Simulation summary

CsOH·2H2O (space group Pca21) by r2SCAN with HSE06 band edges (remark: only lower bounds) -> p-type doping limit above the VBM 2.49 eV, n-type pinning energy below the conduction band minimum 2.31 eV
W7MoSe16 (space group P-6m2) by r2SCAN+rVV10 with HSE06 band edges (remark: only lower bounds) -> p-type doping limit above the VBM -1.69 eV, n-type pinning energy below the conduction band minimum -0.98 eV
Cu2MgSiSe4 (space group Pmn21) by r2SCAN with HSE06 band edges -> p-type doping limit above the VBM 0.09 eV, n-type pinning energy below the conduction band minimum 1.26 eV
Ba2In5P5 (space group Pnma) by r2SCAN+rVV10 with HSE06 band edges -> p-type doping limit above the VBM -0.84 eV, n-type pinning energy below the conduction band minimum 0.05 eV
LaRhO3 (space group Pnma, no. 62) by r2SCAN with HSE06 band edges (remark: only lower bounds) -> p-type doping limit above the VBM -1.60 eV
Ca5MgTe6 (space group C2/m, no. 12) by r2SCAN+rVV10 with HSE06 band edges -> p-type doping limit above the VBM -0.29 eV, n-type pinning energy below the conduction band minimum 0.07 eV
InAl3N4 (space group Cm) by r2SCAN with HSE06 band edges -> p-type doping limit above the VBM 0.32 eV, n-type pinning energy below the conduction band minimum -0.34 eV
Ba2CaTe3 (space group P-3m1) by r2SCAN+rVV10 with HSE06 band edges (remark: only lower bounds) -> p-type doping limit above the VBM -0.44 eV, n-type pinning energy below the conduction band minimum -1.39 eV